First-principles data

Crystal  Symmetry  Case  Theory  Remark  Result
Sb2AsTe2  C2/m  -  r²SCAN+rVV10  -  mean density of states in a window of roughly ±0.4 eV centred on EF 0.200 states/eV per atom
La4SbSe2S  Imma  -  PET-OMat-S (machine-learned potential)  -  volume per atom 29.4 Å³ per atom
ordered Hf0.5Ti0.5SiO4  Imm2  -  HSE06 hybrid DFT  -  volume per atom 9.5 Å³ per atom
PbAgCs2Br3Cl3  Fmm2  -  HSE06 hybrid DFT  doubtful: the cell and its end members may not have kept one structure  ΔE_mix vs. I4/m Cs2AgPbCl6 and I4/m Cs2AgPbBr6 3.925 meV/atom
GaTa2C MAX phase  P6_3/mmc  Mn incorporated on the Ta sublattice (Mn_{Ta}), 1 in 16  r2SCAN meta-GGA  -  mean density of states in a window of roughly ±0.4 eV centred on EF 0.334 states/eV per atom; near-EF spin polarization 1.83 %; total spin moment per cell 3.629 μ_B; maximum site-projected spin moment 3.420 μ_B
SrCaIrPtSn4  Amm2  -  SevenNet-l3i5 (machine-learned potential)  -  Voigt–Reuss–Hill shear modulus 14.59 GPa; VRH Young's modulus 40.45 GPa; Γ-point frequency of the computational cell's topmost phonon branch 144.7 1/cm; ΔE_mix vs. Amm2 Sr2IrPtSn4 and Amm2 Ca2IrPtSn4 -0.953 meV/atom; VRH Poisson's ratio 0.386; speed of sound (longitudinal, polycrystalline) 3.053 km s⁻¹
TlScK2Cl6  R3  Sr incorporated on the K sublattice (Sr_{K}) (site 1 of 2), 1 in 8  r²SCAN+rVV10  -  substitution energy E_sub -0.23 eV
Pb4SSe2Te  P4/mmm  (110) surface, 12.3 Å film  HISS+SOC  -  theoretical minimum direct energy gap 1.002 eV
SnRuSc2  -  (110)-oriented film, about 9 Å thick (on the ordered crystal's own axes), with Ni for the outermost Ru  HSE06 hybrid DFT  -  E_vac − EF 3.74 eV
Ni4ScMg  F-43m  neutral Sc antisite on the Mg site (Sc_{Mg}), 24-atom cell  r2SCAN meta-GGA  -  mean outward relaxation of the nearest neighbours around the defect 0.009 angstrom; largest displacement of a host atom 0.054 angstrom
BeTlCl3  C2/m  (110) surface, 6.8 Å film  HSE06 hybrid DFT  -  theoretical minimum direct energy gap 5.578 eV
SnNi7  Fm-3m  neutral Ni vacancy defect (Vac_{Ni}) (next to 12 Ni), 32-atom cell, Sn-rich  r²SCAN+rVV10  -  ΔEf 1.88 eV
Ga2ZnPo4  I-42m  -  PET-MAD-S 1.6 (machine-learned potential)  -  K0 33 GPa
ordered Ba1.5Sr0.5CuO3  C2  -  r2SCAN meta-GGA  -  average distance from Ba to its 7 nearest neighbors 2.734 angstrom; average distance from Sr to its 7 nearest neighbors 2.688 angstrom
Ga2Ge2O7  C2/m  -  HSE06 hybrid DFT  -  theoretical largest eigenvalue gap in the neighborhood of the Fermi level 4.499 eV; theoretical energy of the lowest unoccupied state relative to the highest occupied state 4.499 eV
Au3Ba6Sb2As  Immm  -  GGA-PBEsol  doubtful  me* 0.13 m₀
ordered Cu2SiSe2.5S0.5  Cm  -  HSE06 hybrid DFT  -  average distance from S to its 4 nearest neighbors 2.289 angstrom; average distance from Se to its 4 nearest neighbors 2.390 angstrom
Ti3Ga  Pm-3m  (111) surface, 13.7 Å film  HISS  doubtful: it includes the strain energy of another functional's geometry  γ_surf 2.14 J/m^2
TiN (titanium nitride)  -  Rh incorporated on the Ti sublattice (Rh_{Ti}), 1 in 16  PET-OMAD-S (machine-learned potential)  -  substitution energy E_sub 5.84 eV
Y5LuRu4Ni2  I4/mmm  -  r2SCAN meta-GGA  -  K0 110 GPa
SrMg2Zn2In2  R-3m  neutral Zn vacancy, 49-atom cell  TASK  -  mean density of states in a window of roughly ±0.4 eV centred on EF 0.242 states/eV per atom
Mn2TaSi  Fm-3m  (110) slab, 8.2 Å film  HISS  doubtful  E_vac − EF 4.60 eV
SnPbCa2O6  -  (010)-oriented film, about 12 Å thick (on the ordered crystal's own axes), with Se for the outermost O  HSE12  -  theoretical VBM–CBM gap 2.05 eV
MoTa3S6Se2  Imm2  neutral Ta vacancy defect (Vac_{Ta}) (next to 4 S and 2 Se), 24-atom cell  SOGGA  -  mean density of states in a window of roughly ±0.4 eV centred on EF 0.611 states/eV per atom
CaLa4Ag5  P4/mmm  (110) surface, 10.5 Å film  HSE06 hybrid DFT  -  E_vac − EF 2.86 eV
Zr4NiGa  P4/mcc  (101) surface, 4.1 Å film  r2SCAN meta-GGA  -  mean density of states in a window of roughly ±0.2 eV centred on EF 0.954 states/eV per atom
Bi3Hf4Sb5  Fmm2  -  r²SCAN+SOC  -  ΔE_mix vs. P4/nmm HfSb2 and P4/nmm HfBi2 1.842 meV/atom
SnIn5Au3  P3m1  neutral In vacancy defect (Vac_{In}) (site 4 of 5), 36-atom cell, from the pure elements  r2SCAN meta-GGA  -  ΔEf 0.85 eV
Ta4Co3Ru5Al4  P-43m  -  GGA-PBEsol  -  ρ 11.35 g/cm³; mean nearest-neighbour (NN) spacing 2.609 angstrom; a-axis length 6.051 angstrom; average distance from Co to its 8 nearest neighbors 2.613 angstrom; average distance from Ru to its 8 nearest neighbors 2.624 angstrom
Al4Ni2Ru3Nb  Amm2  (010) slab, 6.3 Å film  r2SCAN meta-GGA  -  mean nearest-neighbour (NN) spacing 2.528 angstrom; geometric slab thickness excluding atomic radii 4.416 angstrom; minimum distance between any two atoms 2.459 angstrom
MnCuSrSe3  Cmcm  -  r2SCAN meta-GGA  -  mean density of states in a window of roughly ±0.4 eV centred on EF 0.436 states/eV per atom; near-EF spin polarization 72.46 %; maximum site-projected spin moment 4.242 μ_B
SrAu2Zn2  P4/nmm  (100) surface, 9.0 Å film  r2SCAN meta-GGA  doubtful: the k-mesh, or the interpolation on it, may be too coarse  mean density of states in a window of roughly ±0.2 eV centred on EF 0.409 states/eV per atom